DFT results

Task: estimate the MACE-MPA-0 (machine-learned potential) result for a neutral Se vacancy (site 2 of 6) in HgZn5Se6 (space group Pm) (24-atom cell, from the pure elements).
Answer: defect formation enthalpy ΔHf 3.60 eV